DFT results

[PBEsol] In2MnNiO6(010) surface in P21/c, 10.6 Å film: EA = 5.15 eV